HSE12s predicts that Fe3Pd4 [C2/m] has a DOS within ~0.2 eV of E$_{F}$ of 0.300 states/eV per atom, a spin polarisation near the Fermi level of -14.77 % and a highest spin moment of any atom of 3.641 Bohr magnetons.